{"compound": "TiAlCa2O5", "space_group": "#46", "system": "neutral O vacancy, μ_O at the O-rich limit", "method": "r²SCAN", "formation energy [eV]": 6.25}
{"compound": "tetragonal perovskite strontium stannate", "method": "G0W0 with spin-orbit coupling", "theoretical band gap [eV]": 4.13, "measured": "SrSnO3 (Pnma): band gap = 4.0 eV (approximate value)"}
{"compound": "Bi2SrO4", "space_group": "#12", "system": "substitutional Pb impurity at the Bi site", "method": "r2SCAN+rVV10, against HSE06's band edges", "defect's deepest level, from the nearer band edge [eV]": 1.21, "defect's donor level, below the conduction-band bottom [eV]": 2.54, "defect's acceptor level, above the valence-band top [eV]": 1.21, "defect's classical barrier to capture [eV]": 1.13, "peak energy of the acceptor's emission [eV]": 1.80}
{"compound": "MgCdGe2P4", "space_group": "I-4", "system": "(116) surface", "method": "r2SCAN+rVV10", "surface energy [J/m2]": 0.97}
{"compound": "ZrTaSi", "space_group": "I4/mmm", "method": "r²SCAN", "volume [Å³/atom]": 18.1}
{"compound": "CaSc2O", "space_group": "R-3m", "method": "r²SCAN", "energy of the cheapest swap of two unlike atoms [eV]": 0.10}
{"compound": "Hf2MoIn", "space_group": "Fm-3m", "method": "r2SCAN+rVV10", "mean surface energy of the equilibrium shape [J/m²]": 2.211, "share of the equilibrium shape on its main form of face [%]": 41, "flatness of the equilibrium shape": 1, "elongation of the equilibrium shape": 1, "sphericity of the equilibrium shape": 0.97, "formation energy of a 5 nm particle [eV per atom]": 0.166}
{"compound": "TiSn3O8", "space_group": "Immm", "system": "(001) surface", "method": "HSE06, as a correction to r2SCAN+rVV10", "ionisation energy by HSE06 [eV]": 8.64, "electron affinity by HSE06 [eV]": 4.72}